MoP (space group P63/mmc, #194); GGA-PBEsol; DOS near EF (about ±0.4 eV): 0.425 states/eV per atom; G_VRH: 154.4 GPa; isotropic Young's modulus in the Voigt–Reuss–Hill (VRH) scheme: 380.7 GPa; Hill-averaged Poisson ratio: 0.233; polycrystalline P-wave velocity: 7.708 km/s; polycrystalline transverse sound velocity: 4.551 km/s
W2MoCo2Ni7 (space group C2/m, #12); GGA-PBEsol; atomic volume: 11.4 Å^3/atom